Computed values

the gas-phase dissociative ionization e⁻ + SnMe2(tBu) → SnMe(tBu) + CH3⁺ + 2 e⁻ was studied in ωB97M-V//ωB97X-D3(BJ) (remark: not checked against measurements), where its thermochemical threshold energy at 0 K equals 11.49 eV.
the gas-phase dissociative electron attachment e⁻ + V(NEtMe)2 → V(NEtMe) + NEtMe⁻ was studied in r²SCAN-D4//ωB97X-D3(BJ) (remark: not checked against measurements), where its thermochemical threshold energy at 0 K equals 2.51 eV.
Within r²SCAN-D4//ωB97X-D3(BJ), electron ionization of gaseous RhI(CO)3 with neutral loss of RhI(CO)2 to leave CO⁺ and 2 free electrons (remark: not checked against measurements) is found to have a thermochemical threshold energy at 0 K of 15.37 eV.
the gas-phase ion-pair formation e⁻ + GeMe2(OMe) → GeMe2⁺ + OCH3⁻ + e⁻ was studied in ωB97M-V//ωB97X-D3(BJ) (remark: not checked against measurements), where its thermochemical threshold energy at 0 K equals 8.94 eV.
Within B2GP-PLYP-D3(BJ)//ωB97X-D3(BJ), the gas-phase dissociative ionization e⁻ + AsH2(SH) → AsH2 + SH⁺ + 2 e⁻ (remark: not checked against measurements) is found to have a thermochemical threshold energy at 0 K of 12.79 eV.
the gas-phase dissociative ionization e⁻ + AlMe(OMe)2 → Al(OMe)2⁺ + CH3 + 2 e⁻ was studied in B2GP-PLYP-D3(BJ)//ωB97X-D3(BJ) (remark: not checked against measurements), where its thermochemical threshold energy at 0 K equals 10.26 eV.
the gas-phase ion-pair formation e⁻ + Zr(iPr)Cl3 → Zr(iPr)Cl2⁺ + Cl⁻ + e⁻ was studied in r²SCAN-D4//ωB97X-D3(BJ) (remark: not checked against measurements), where its thermochemical threshold energy at 0 K equals 8.03 eV.
Within ωB97M-V//ωB97X-D3(BJ), the gas-phase dissociative electron attachment e⁻ + WOCl4(SMe2) → WOCl3(SMe2)⁻ + Cl (remark: not checked against measurements; far from the other functionals) is found to have a thermochemical threshold energy at 0 K of 0.27 eV.
the electron-induced loss of a singly charged oxygen cation from gas-phase WOF4(AsH3) leaving neutral WF4(AsH3) and 2 free electrons was studied in PBE0-D3(BJ)//ωB97X-D3(BJ) (remark: not checked against measurements), where its thermochemical threshold energy at 0 K equals 20.83 eV.
dissociative electron attachment to gas-phase BI producing B⁻ and I was studied in B2GP-PLYP-D3(BJ)//ωB97X-D3(BJ) (remark: not checked against measurements), where its thermochemical threshold energy at 0 K equals 3.09 eV.
the gas-phase dissociative electron attachment e⁻ + BH(NMe3) → BH⁻ + NMe3 was studied in r²SCAN-D4//ωB97X-D3(BJ) (remark: not checked against measurements; a ground state's spin is unsure), where its thermochemical threshold energy at 0 K equals 0.74 eV.
Within B2GP-PLYP-D3(BJ)//ωB97X-D3(BJ), the gas-phase dissociative ionization e⁻ + SnH2(thf) → SnH(thf)⁺ + H + 2 e⁻ (thf: tetrahydrofuran) (remark: not checked against measurements) is found to have a thermochemical threshold energy at 0 K of 8.32 eV.
Within ωB97M-V//ωB97X-D3(BJ), the gas-phase dissociative electron attachment e⁻ + 4-CF3C6H4NH2 → C7H4F3 (SMILES FC(F)(F)c1cc[c]cc1) + NH2⁻ (parent molecule: 4-(trifluoromethyl)aniline) (remark: not checked against measurements) is found to have a thermochemical threshold energy at 0 K of 3.92 eV.
electron ionization of gaseous GeH3(SiH3) with neutral loss of GeH3 to leave SiH3⁺ and 2 free electrons was studied in PBE0-D3(BJ)//ωB97X-D3(BJ) (remark: not checked against measurements), where its thermochemical threshold energy at 0 K equals 11.27 eV.
the gas-phase dissociative electron attachment e⁻ + HfF(NMe2) → HfF⁻ + NMe2 was studied in ωB97M-V//ωB97X-D3(BJ) (remark: not checked against measurements), where its thermochemical threshold energy at 0 K equals 3.84 eV.
Within ωB97M-V//ωB97X-D3(BJ), the gas-phase dissociative ionization e⁻ + BF3(PMe3) → BF3⁺ + PMe3 + 2 e⁻ (remark: not checked against measurements) is found to have a thermochemical threshold energy at 0 K of 15.87 eV.
gas-phase dissociative attachment (e + In(SiH3)3 → SiH3⁻ + In(SiH3)2) was studied in PBE0-D3(BJ)//ωB97X-D3(BJ) (remark: not checked against measurements), where its thermochemical threshold energy at 0 K equals 1.22 eV.
Cl⁻ production by DEA to gas-phase SiHCl with SiH as the neutral fragment was studied in B2GP-PLYP-D3(BJ)//ωB97X-D3(BJ) (remark: not checked against measurements), where its thermochemical threshold energy at 0 K equals 0.84 eV.
Within ωB97M-V//ωB97X-D3(BJ), the gas-phase dissociative electron attachment e⁻ + SiMe(OEt)3 → Si(OEt)3 + CH3⁻ (remark: not checked against measurements) is found to have a thermochemical threshold energy at 0 K of 4.19 eV.
Within PBE0-D3(BJ)//ωB97X-D3(BJ), the gas-phase ion-pair formation e⁻ + Ga(hfac) → Ga⁺ + hfac⁻ + e⁻ (hfac: hexafluoroacetylacetonato) (remark: not checked against measurements) is found to have a thermochemical threshold energy at 0 K of 6.60 eV.
the gas-phase dissociative electron attachment e⁻ + InCl2I → InClI⁻ + Cl was studied in B2GP-PLYP-D3(BJ)//ωB97X-D3(BJ) (remark: not checked against measurements), where its thermochemical threshold energy at 0 K equals 0.25 eV.
Within ωB97M-V//ωB97X-D3(BJ), dissociative electron attachment to gas-phase AsCl producing As⁻ and Cl (remark: not checked against measurements) is found to have a thermochemical threshold energy at 0 K of 2.38 eV.
S⁻ production by DEA to gas-phase WS2 with WS as the neutral fragment was studied in r²SCAN-D4//ωB97X-D3(BJ) (remark: not checked against measurements; a ground state's spin is unsure), where its thermochemical threshold energy at 0 K equals 3.63 eV.
the gas-phase dissociative ionization e⁻ + ZrCp2 → ZrCp⁺ + Cp + 2 e⁻ was studied in B2GP-PLYP-D3(BJ)//ωB97X-D3(BJ) (remark: not checked against measurements), where its thermochemical threshold energy at 0 K equals 10.43 eV.
Within PBE0-D3(BJ)//ωB97X-D3(BJ), the gas-phase dissociative electron attachment e⁻ + SiMe3(SH) → SiMe2(SH)⁻ + CH3 (remark: not checked against measurements) is found to have a thermochemical threshold energy at 0 K of 2.46 eV.
the gas-phase dissociative ionization e⁻ + Ti(SiH3)(OMe)3 → Ti(OMe)3 + SiH3⁺ + 2 e⁻ was studied in B2GP-PLYP-D3(BJ)//ωB97X-D3(BJ) (remark: not checked against measurements), where its thermochemical threshold energy at 0 K equals 10.20 eV.
Within B2GP-PLYP-D3(BJ)//ωB97X-D3(BJ), the gas-phase dissociative electron attachment e⁻ + SnEtCl3 → SnEtCl2⁻ + Cl (remark: not checked against measurements) is found to have a thermochemical threshold energy at 0 K of 0.62 eV.
the gas-phase dissociative ionization e⁻ + GeMe2Cl → GeMeCl + CH3⁺ + 2 e⁻ was studied in r²SCAN-D4//ωB97X-D3(BJ) (remark: not checked against measurements), where its thermochemical threshold energy at 0 K equals 11.85 eV.
Within PBE0-D3(BJ)//ωB97X-D3(BJ), the gas-phase dissociative electron attachment e⁻ + Si(O)MeCl → SiMeCl + O⁻ (remark: not checked against measurements) is found to have a thermochemical threshold energy at 0 K of 4.65 eV.
the gas-phase dissociative ionization e⁻ + ZnMe(SiMe3) → Zn(SiMe3)⁺ + CH3 + 2 e⁻ was studied in ωB97M-V//ωB97X-D3(BJ) (remark: not checked against measurements), where its thermochemical threshold energy at 0 K equals 8.88 eV.
Within B2GP-PLYP-D3(BJ)//ωB97X-D3(BJ), the electron-attachment-induced fragmentation of vapor-phase HfCl3I into HfCl3⁻ and neutral I (remark: not checked against measurements) is found to have a thermochemical threshold energy at 0 K of 2.50 eV.
Within r²SCAN-D4//ωB97X-D3(BJ), electron-impact cracking of GeCl4(NH3) gas to GeCl4⁺ + NH3 + 2e⁻ (remark: not checked against measurements) is found to have a thermochemical threshold energy at 0 K of 11.25 eV.